Computed values

PW91 run on monoclinic Na2Sb2Te3Se (Pm) (remark: doubtful: it includes the strain energy of another functional's geometry) finished: mixing enthalpy with respect to R-3m NaSbTe2 and R-3m NaSbSe2 = 8.030 meV/atom